First-principles data

With B3LYP-D4/C-PCM, we obtain for the third transition state in the aqueous cleavage of the Si-Si bond of Si(SiH3)(OH)2-SiH3 (a cluster model of silicon) by F⁻ (2 further explicit waters, etchant at 1 mol/L, associative path; at this point: H transfer) a silicon–silicon separation along the bond to the leaving group of 4.078 angstrom and an imaginary frequency (absolute value) of 785 cm^-1.